{"compound": "amorphous SiO2 with 4.1 OH per nm²", "system": "reaction O-H* + hexyne → O-(hexyne·H)* (hexyne = 3-hexyne), 1.45 nm² cell, gas at 10 Pa", "method": "transition-state theory on rev-vdW-DF2//r2SCAN+rVV10", "remark": "this method missed its lab check on sticking probabilities; one patch of a glass that a learned potential made; the slab has a lower form", "log10 of the net rate per site in s⁻¹, ignoring competing reactions (150 °C)": -8.1, "log10 of the net rate per site in s⁻¹, ignoring competing reactions (250 °C)": -6.8, "log10 of the net rate per site in s⁻¹, ignoring competing reactions (350 °C)": -5.9, "log10 of the net rate per site in s⁻¹, ignoring competing reactions (450 °C)": -5.4}
{"compound": "clean W(110) surface", "system": "reaction [C8H20NSi]* + Hf(NMe2)4 → NMe2* + [C8H20NSi]Hf(NMe2)3* (Hf(NMe2)4 = tetrakis(dimethylamido)hafnium) at a full inhibitor layer of butyl(dimethylamino)dimethylsilane (bound by SiMe2(nBu)(NMe2) → SiC8H20N* + ½ H2; 2.0 per nm²), surface cell area 1.48 nm², p = 10 Pa", "method": "transition-state theory on r2SCAN+rVV10", "remark": "not checked against measurements; from a constrained structure, not a true saddle; the final products' energy is unknown; with estimated vibrations", "log10 of the net rate per site in s⁻¹, ignoring competing reactions (150 °C)": -29.5, "log10 of the net rate per site in s⁻¹, ignoring competing reactions (250 °C)": -25.2, "log10 of the net rate per site in s⁻¹, ignoring competing reactions (350 °C)": -22.2}
{"compound": "amorphous Si3N4 with 4.3 NH2 and 4.3 NH per nm²", "system": "reaction N-H* + Hf(MeCp)2Me2 → N-Hf(MeCp)2Me* + CH4 (Hf(MeCp)2Me2 = dimethylbis(methylcyclopentadienyl)hafnium) at a full inhibitor layer of acetylacetone (enol) (bound by Hacac + NH2* → C5H7O2* + NH3; 3.4 per nm²), 1.16 nm² cell, gas at 10 Pa", "method": "transition-state theory on ωB97M-V//r2SCAN+rVV10", "remark": "not checked against measurements; from a constrained structure, not a true saddle; its edge-sharing tetrahedra may be unusually reactive; one patch of a glass that a learned potential made; the final products' energy is unknown; the slab has a lower form; with estimated vibrations", "log10 of the net rate per site in s⁻¹, ignoring competing reactions (150 °C)": -96.0, "log10 of the net rate per site in s⁻¹, ignoring competing reactions (250 °C)": -78.3, "log10 of the net rate per site in s⁻¹, ignoring competing reactions (350 °C)": -66.2}
{"compound": "clean Ru(0001) surface", "system": "reaction SiH3(NiPr2) → SiH3* + NiPr2* (SiH3(NiPr2) = (diisopropylamino)silane) at a full inhibitor layer of butanethiol (bound by BuSH → C4H9S* + ½ H2; 5.7 per nm²), less one molecule per cell,, surface cell area 1.57 nm², p = 10 Pa", "method": "transition-state theory on r2SCAN+rVV10", "remark": "not checked against measurements; from a constrained structure, not a true saddle; the final products' energy is unknown; the inhibitors move aside, over an unknown barrier; with estimated vibrations", "log10 of the net rate per site in s⁻¹, ignoring competing reactions (150 °C)": -22.5, "log10 of the net rate per site in s⁻¹, ignoring competing reactions (250 °C)": -18.4, "log10 of the net rate per site in s⁻¹, ignoring competing reactions (350 °C)": -15.6}